DFT results

r2SCAN+D3(BJ) gives HfSeS4 (P2/m) an E$_{f}$ of -0.79 eV per atom.
PET-OMAD-S (machine-learned potential) predicts that intermetallic MgZnSnAl$_{2}$ (I4mm, #107) has an E$_{f}$ of 0.03 eV per atom.
r2SCAN+rVV10 gives intermetallic NiAu$_{5}$In$_{4}$ (C2/m, #12) an E$_{f}$ of -0.18 eV per atom.
MACE-MPA-0 (machine-learned potential) predicts that ZrIrSi (Pnma) has an E$_{f}$ of -1.15 eV per atom.
HSE06 gives intermetallic FePd$_{3}$Pt$_{5}$ (Imm2, #44) (FM) an E$_{f}$ of -0.27 eV per atom.
Experiment gives ZnAl2O4 (gahnite, Fd-3m) a formation enthalpy of -493.6 kcal/mol, or -3.058 eV/atom (298 K). SevenNet-l3i5+D3(BJ) (machine-learned potential) gives ZnAl2O4 (Cmcm) an E$_{f}$ of -2.53 eV per atom.
GGA-PBEsol predicts that Ag$_{2}$InF$_{5}$ (silver indium fluoride) (Cmcm, #63) has an E$_{f}$ of -1.65 eV per atom.
SevenNet-0 (machine-learned potential) gives intermetallic NbCo$_{3}$Al$_{2}$ (P4/mmm, #123) an E$_{f}$ of -0.47 eV per atom.
r²SCAN gives Sr$_{3}$Nb$_{2}$O$_{8}$ (strontium niobium oxide) (R$\bar{3}$m, #166) an E$_{f}$ of -3.19 eV per atom.
PET-OMat-S (machine-learned potential) gives ScGa$_{3}$C$_{3}$ (scandium gallium carbide) (P6$_{3}$/mmc, #194) an E$_{f}$ of 0.08 eV per atom.
HSE06 predicts that Pb$_{2}$SnCd$_{2}$Se$_{5}$ (lead tin cadmium selenide) (I4mm, #107) (remark: doubtful: it includes the strain energy of another functional's geometry) has an E$_{f}$ of -0.53 eV per atom.
HSE06 gives Li$_{2}$Ta$_{2}$SeTe$_{3}$ (P3m1, #156) an E$_{f}$ of -0.79 eV per atom.
GGA-PBEsol gives CdTeO$_{4}$ (Pmn2$_{1}$, #31) (remark: doubtful) an E$_{f}$ of -0.92 eV per atom.
HSE06 gives Hg$_{2}$Pb$_{3}$S$_{4}$Se (I$\bar{4}$m2, #119) an E$_{f}$ of -0.27 eV per atom.
GGA-PBEsol predicts that Ag$_{2}$PbSiO$_{4}$ (I$\bar{4}$, #82) has an E$_{f}$ of -1.31 eV per atom.
PET-OMat-S (machine-learned potential) gives intermetallic NbRu$_{5}$Al$_{4}$ (P4/mmm, #123) an E$_{f}$ of -0.59 eV per atom.
HSE06 gives intermetallic LaHgGa$_{2}$Al$_{4}$ (P4/mmm, #123) (remark: doubtful: it includes the strain energy of another functional's geometry) an E$_{f}$ of -0.28 eV per atom.
GGA-PBEsol predicts that Y2RuCo3 (R-3m) has an E$_{f}$ of -0.22 eV per atom.
PET-OMat-S (machine-learned potential) gives TiTaRu2Al4 (P4mm) an E$_{f}$ of -0.37 eV per atom.
PBEsol+D3(BJ) predicts that Cd6Zn2Se5Te3 (P3m1) (remark: doubtful: it includes the strain energy of another functional's geometry) has an E$_{f}$ of -0.33 eV per atom.
vdW-DF3-opt1 gives CuAgAl$_{2}$Te$_{4}$ (copper silver aluminum telluride) (Ama2, #40) (remark: doubtful: it includes the strain energy of another functional's geometry) an E$_{f}$ of -0.24 eV per atom.
In experiments on Fe2O3 (haematite, R-3c), the formation enthalpy is -824.2 kJ/mol (298.15 K). LDA gives Fe2O3 (Ia-3) an E$_{f}$ of -1.47 eV per atom.
AM05 predicts that LiRu$_{3}$C (lithium ruthenium carbide) (Pm$\bar{3}$m, #221) (remark: doubtful: it includes the strain energy of another functional's geometry) has an E$_{f}$ of 0.33 eV per atom.
r²SCAN gives Mg$_{2}$CdGe$_{4}$O$_{7}$ (R3m, #160) an E$_{f}$ of -1.39 eV per atom.
GGA-PBEsol predicts that Ti2MoPt (P4/mmm) has an E$_{f}$ of -0.62 eV per atom.
SevenNet-0+D3(BJ) (machine-learned potential) predicts that GaSF (Amm2, #38) has an E$_{f}$ of -1.35 eV per atom.
PET-MAD-S 1.6 (machine-learned potential) gives As$_{3}$N$_{5}$ (C2/c, #15) an E$_{f}$ of 0.72 eV per atom.
RPA@r2SCAN gives HfTaSTe3 (P3m1) an E$_{f}$ of -0.77 eV per atom.
LAK predicts that intermetallic V$_{4}$Mo$_{3}$Ru (P4/mmm, #123) (remark: doubtful: it includes the strain energy of another functional's geometry) has an E$_{f}$ of -0.20 eV per atom.
GGA-PBEsol predicts that intermetallic WCoNi$_{6}$ (P4/mmm, #123) has an E$_{f}$ of -0.01 eV per atom.
r2SCAN+D3(BJ) gives Mo$_{3}$VSe$_{8}$ (molybdenum vanadium selenide) (P$\bar{6}$m2, #187) an E$_{f}$ of -0.77 eV per atom.
GGA-PBEsol gives CuAgGa$_{2}$Se$_{4}$ (copper silver gallium selenide) (P1, #1) an E$_{f}$ of -0.38 eV per atom.